Calculated properties

According to scalar-relativistic r2SCAN, an isolated pair of neutral N and Se atoms (lowest electronic state found) has a highest occupied orbital energy (1.5 Å apart) of -4.80 eV.
At the r2SCAN+rVV10 level, initially unmodified, bare monoclinic HfO2(-111) in which 3.1 O per square nanometre have each given way to 2 Cl (1.31 nm² cell) shows a shift of the vacuum level from the unmodified surface (against the potential deep in the slab) of 1.13 eV.
According to rev-vdW-DF2, the elementary step H2* → 2H* on Mo(321) with a Si precoverage of 16.2 × 10¹⁴ atoms/cm² (1.11 nm² cell) (remark: this method missed its lab check on clean surfaces' barriers) has an activation barrier from the adsorbed reactant of 0.71 eV, a reverse activation barrier from the separately adsorbed products of 0.97 eV and an energy of the transition state relative to the gas-phase reactant of 0.63 eV.
At the r2SCAN-D4//ωB97X-D3(BJ) level, the gas-phase DEA channel Si2H5 + e⁻ → SiH2 + SiH3⁻ (remark: not checked against measurements) shows a thermochemical threshold energy at 0 K of 1.37 eV.
According to PBE0-D3(BJ)//ωB97X-D3(BJ), the electron-induced loss of a singly charged fluorine cation from gas-phase C3F6 leaving neutral CF3CFCF and 2 free electrons (parent molecule: hexafluoropropene) has a thermochemical threshold energy at 0 K of 22.76 eV.
According to HSE06, the Ag_Ga defect in GaN (net spin 1 μB at charge -1 and 0 μB at charge -2, in a metastable form at charge -1) has a mass-weighted displacement ΔQ between the charge states (-1/-2) of 1.18 amu^½ Å and a largest displacement of an atom between the charge states (-1/-2) of 0.11 Å.
According to r2SCAN on r2SCAN+rVV10 geometries, the reaction S-S + HF → S-F + H-S of one molecule with one S-S bond in amorphous GeS2 (at one 2.02 Å bond picked for a low product and as typical, with the attacked S bonded to 1 S and 1 Ge, and the leaving S to 1 S and 1 Ge at an angle of 105° to the bond) (remark: the same calculation in r2SCAN+rVV10 missed its lab check on reaction energies; a learned potential made the glass) has a reaction energy (from the free gas and the empty glass, negative if favourable) of 0.99 eV.
According to rev-vdW-DF2, the reaction CH3C(CH)NCHCHNC(CH3)CH3* → CH3C(CH)NCHCHNC(CH2)CH3* + H* on Al/Ni-terminated NiAl(110) has a C-H distance in the transition state (breaking bond) of 1.72 Å, a magnitude of the transition state's imaginary frequency (rigid slab) of 745 cm-1, a net Bader charge on the adsorbate in the transition state of -2.08 e and a zero-point correction to the forward barrier of -0.18 eV.
According to r2SCAN+rVV10, the etch step (*Si)2(*SiH)SiH + Cl2(g) → (*Si)(*SiH)SiHCl + *SiCl (Cl2 breaking the Si-Si back bond) on Si(100)-(2×1) surface with every surface dimer terminated by one H per atom (1.18 nm² cell) (remark: not checked against measurements) has an adsorption energy before reaction (negative if bound) of -0.26 eV.
At the r2SCAN ΔSCF on r2SCAN+rVV10 geometries level, an O atom (in C2H5O3Zn; bonded to 2 O) of the adsorbed product of the step O-ZnEt* + O3 → O-Zn(CH2CH2-OOOH)* (earlier: ZnEt2 binds at O-H and loses Et as C2H6) on (0001)-oriented wurtzite-phase ZnO, surface-hydroxylated to 5.6 bridging OH groups/nm² (coverage 0.92 per nm²) (remark: its lab check passed, but had no case like this; the slab has an unscreened polarization field; the slab's own field lowers the top's lines by roughly 0.2 eV against the substrate's; the product may have lower forms; less sure, as electrons probably drifted into a level that the hole pulls down) shows a core-level O 1s binding energy (from the vacuum level of the adsorbate-free surface, calibrated to one measured line) of 538.02 eV and a core-level O 1s binding-energy shift (relative to the substrate's own line) of 4.75 eV.
According to ωB97X-D3(BJ), gaseous AgCl(C2H4) (name: chloro(ethylene)silver) has a Ag-Cl distance of 2.283 Å, a Ag-C distance (center to ligand) of 2.277 Å and a C2H4-Ag-Cl angle of 180 degrees.
According to r2SCAN, the 15 non-hydroxyl O atoms (those within 4 Å of the defect) at interstitial H (charge +1; as a hydroxyl; nearest metals Ga at 2.3 Å, Zn at 2.5 Å, Zn at 2.7 Å, In at 2.8 Å and In at 3.5 Å) in a-InGaZnO4 model prepared by cooling at 270 K/ps (remark: not checked against measurements; a learned potential made the glass; includes a lasting rearrangement of the glass; without the cell's charged background, about 0.2 eV higher per unit of positive charge) has a mean initial-state O 1s binding-energy shift (relative to the same atoms without the defect) of 0.07 eV.
At the r2SCAN+rVV10 + harmonic transition-state theory on rescaled r2SCAN geometries and vibrations level, O migration by the interstitial mechanism in Al in Fm-3m (under 1 bar of O2, as if the solution stayed dilute and no compound formed) (remark: the same calculation in r2SCAN missed its lab check on diffusivities; beyond the dilute limit, so only a formal value) shows a log10 of the permeability in atoms/(m s) (100 °C) of 50.2, a log10 of the permeability in atoms/(m s) (400 °C) of 36.1 and a log10 of the permeability in atoms/(m s) (800 °C) of 29.6.
According to r2SCAN-D4//ωB97X-D3(BJ), the BCl3⁺ + AsH3 + 2e⁻ channel in electron ionization of gas-phase BCl3(AsH3) (remark: not checked against measurements) has a thermochemical threshold energy at 0 K of 11.07 eV.
According to r2SCAN, a Ga atom (bonded to 5 O; 3.79 Å from the defect) at an O vacancy (charge +2; the missing O was bonded to 2 In and 1 Ga; nearest metals In at 2.1 Å, Ga at 2.4 Å, In at 2.8 Å, In at 3.1 Å and In at 3.5 Å) in amorphous ternary oxide containing indium and gallium in a mole ratio of 3 to 1 (remark: such values missed their lab check; a learned potential made the glass; includes a lasting rearrangement of the glass) has a quadrupole coupling C_Q of ⁷¹Ga of 13.3 MHz and a field-gradient asymmetry η of 0.10.
At the r2SCAN+rVV10 level, wurtzite AlN co-doped with Zn (16.7% of cation sites) and Ti (16.7% of cation sites) ((0001) film at -3% biaxial strain, one quasi-random Al32Zn8Ti8N48 cell) (remark: this method missed its lab check) shows an optical permittivity perpendicular to c of 5.29 and an optical permittivity along c of 5.59.
According to rev-vdW-DF2, CHCN adsorbed on N/Ti-terminated TiN(100) has a net Bader charge on the adsorbate of -1.00 e, a work function change on adsorption (one adsorbate per 1.07 nm²) of 0.70 eV and a highest harmonic wavenumber of the adsorbate of 3128 cm-1.
At the r2SCAN+rVV10 level, the 180° (10-10) domain wall in wurtzite GaN containing a V_Ga–O_N defect complex (the zigzag inversion boundary IDB*, charge -2, defect at (0.333, 0.667, 0) and (0.333, 0.667, -0.5) of the non-polar parent's cell, one defect per 99 Å² of wall, wall moving held flat) (remark: not checked against measurements) shows a barrier for the same area of wall without the defect of 3.439 eV.
At the PBEsol on r2SCAN+rVV10 geometries level, an unsupported (100) slab of rutile TiO2 (space group P42/mnm) containing 2 cation layers (bare) (remark: not checked against measurements; the film left that phase as it relaxed, and what it became depends on the search; these methods wrongly put other TiO2 phases below rutile) shows an energy relative to the bulk rutile (P42/mnm) phase of 594.9 meV per cation.
According to rev-vdW-DF2//r2SCAN+rVV10, the reaction MoCl5 → MoCl4(NH)* + Cl* (in which its Mo-Cl bond parts, with what it took from the surface in brackets) on NH2/NH3-terminated AlN(0001), with NH2 on 3/4 and NH3 on 1/4 of the topmost Al atoms (1.00 nm² cell) (remark: not checked against measurements; other bonds change too; the polar slab has an unscreened field) has a reaction energy (from the separated reactants to the adsorbed products, with the surface annealed) of -2.51 eV.
According to rev-vdW-DF2 with HSE06 band edges, interstitial Cu in diamond-cubic Ge in Fd-3m (with the pure elements as reservoirs) (remark: an unsure finite-size correction; a lower state may be missing; not checked against measurements) has a formation energy with Fermi level in mid gap of 1.84 eV and a most stable charge with Fermi level in mid gap of 1 e.
According to PBEsol ΔSCF on r2SCAN geometries, an N atom (bonded to 1 N at 1.34 Å and 3 Ti at 1.94 to 2.01 Å; 2.6 Å from the defect's centre; 0.3 Å into the electrode from the electrode's outer plane) at interstitial F (2.3 Å into the electrode from the electrode's outer plane) in a stack of amorphous HfO2 film with TiN(001) top and bottom electrodes and 5.2 × 10¹⁴ cm⁻² of extra oxygen (remark: atoms' shifts narrowly missed their lab check; one small model of the interface; the stack has a lower, rebuilt form; includes a wider rearrangement of the stack; atoms move off their sites; a lower structure may be missing) has a core-level N 1s binding energy (from the Fermi level, calibrated to one measured line) of 397.60 eV, a core-level N 1s binding-energy shift (relative to the mean line inside the electrode without the defect) of 0.10 eV, an initial-state part of the N 1s shift (relative to the mean line inside the electrode without the defect) of -0.12 eV and a final-state (screening) part of the N 1s shift (relative to the mean line inside the electrode without the defect) of 0.22 eV.
At the ωB97M-V//ωB97X-D3(BJ) level, the SiF3⁺ + NH3 + 2e⁻ channel in electron ionization of gas-phase SiF3(NH3) (remark: not checked against measurements) shows a thermochemical threshold energy at 0 K of 9.46 eV.
At the HSE06 level, the Ru_Al defect in CuAu-ordered GaAlAs2 in P-4m2 (an ordered alloy) (remark: less sure for a partly filled d or f shell; a charge may not be stable) shows a transition level above valence band (-1/-2) of 1.70 eV and a transition level below conduction band (-1/-2) of 0.15 eV.
According to r2SCAN on PBEsol geometries, interstitial B at the 1/2⟨111⟩ edge dislocation in W in Im-3m (Burgers vector 1/2⟨111⟩, line along ⟨112⟩, glide plane (110), one defect per 7.7 Å of line) (remark: this method missed its lab check) has a binding energy to the dislocation (positive if they attract) of 2.97 eV.
At the rev-vdW-DF2//r2SCAN+rVV10 level, the etch step CCl4(g) → CCl3 (near the surface, with no covalent bond to it) + Cl (on 1 Zr), where the CCl3 is held as a cation (CCl4 breaking its C-Cl bond) on bare (-111) surface of monoclinic ZrO2 (1.33 nm² cell) (remark: not checked against measurements) shows an adsorption energy before reaction (negative if bound) of -0.65 eV and a reaction energy (from the separated reactants to the product) of 0.25 eV.
According to CCSD(T)//ωB97X-D3(BJ), gaseous Ga(allyl) (name: (allyl)gallium) (remark: not checked against measurements) has a vertical ionization energy of 7.94 eV and an adiabatic ionization energy of 7.35 eV.
At the DD-RSH-CAM level, B on Se's site in Ge4Se3S in P-1 (an ordered alloy, on the 2i site with 3 Ge neighbours at a mean 2.56 Å) (remark: this charge state isn't settled) shows a distance from the B atom to its nearest neighbour, Ge (charge -3) of 2.11 Å and a displacement of the B atom from the lattice site (charge -3) of 0.22 Å.
At the scalar-relativistic MP2 level, an isolated neutral Li–Cs atom pair (lowest electronic state found, relative to the separate atoms) (remark: not checked against measurements) shows an interaction energy (0.1 Å apart) of 10934.1 eV, an interaction energy (0.125 Å apart) of 7570.4 eV, an interaction energy (0.15 Å apart) of 5544.1 eV, an interaction energy (0.2 Å apart) of 3285.6 eV, an interaction energy (0.25 Å apart) of 2081.2 eV and an interaction energy (0.3 Å apart) of 1383.3 eV.
According to ωB97M-V//ωB97X-D3(BJ), dissociative electron ionisation of an isolated SeOBr2 molecule into SeOBr⁺, atomic bromine and 2 outgoing electrons (remark: not checked against measurements) has a thermochemical threshold energy at 0 K of 10.94 eV.
At the r2SCAN+rVV10//rev-vdW-DF2 level, the surface reaction MoOCl4* + SiI3* ⟶ MoOCl3* + SiClI3* on the Si-terminated Mo3Si(110) slab (remark: the same calculation in rev-vdW-DF2 missed its lab check) shows an activation barrier from the separately adsorbed reactants of 1.28 eV.
At the HSE06 on r2SCAN geometries level, an O atom (neighbours Ga at 1.83 Å (which has 4 O), Ga at 1.89 Å (3 O), Ga at 1.92 Å (5 O); 3.07 Å from the defect) at an O vacancy (charge +1; the missing O was bonded to 1 In and 3 Ga; nearest metals Ga at 1.8 Å, Ga at 1.8 Å, Ga at 2.3 Å, In at 2.8 Å and Ga at 3.1 Å) in amorphous ternary oxide containing indium and gallium in a mole ratio of 1 to 2 (remark: a learned potential made the glass; this form is never the stable one in HSE06) shows a net s spin on the atom (in its PAW sphere) of 0.005 electrons and a net p spin on the atom (in its PAW sphere) of 0.042 electrons.